Compound & Space group & System & Functional & Remark & Result \\
\hline
intermetallic ScTiPd₆ & P4/mmm, No. 123 & neutral Pd-on-Ti antisite defect, supercell of 32 atoms & DFT-r2SCAN & doubtful & density of states within about 0.4 eV of the Fermi level 0.724 states/eV per atom \\
InNH₅OF₄ & P1̄, No. 2 & neutral H vacancy (site 3 of 5), supercell of 24 atoms & DFT-HSE06 & doubtful & calculated widest gap near the Fermi level 3.964 eV \\